{"compound": "CrPt6Sn", "space_group": "P4/mmm, no. 123", "method": "PET-OMat-S (machine-learned potential)", "heat of formation [eV/atom]": -0.3}